Calculated properties

formula & symmetry & case & theory & remark & ¹⁷⁷Hf isotropic hyperfine parameter a$_{iso}$ [MHz] & ¹⁷⁷Hf anisotropic hyperfine parameter b (A∥ = a + 2b) [MHz] \\
\hline
HfO2 & Pca21 & N on O's site next to Zr on Hf's site, charge 0, spin 1/2, on the O site with 3 Hf at a mean 2.10 Å, about C1 symmetry, nucleus: Hf with 1 N at 2.10 Å and 6 O at 2.11 to 2.24 Å, 2.1 Å from the atom with the most spin & r2SCAN on HSE06 geometries & the electron may be partly the host's own; the isotropic part lacks core polarization & -29.1 & 0.63 \\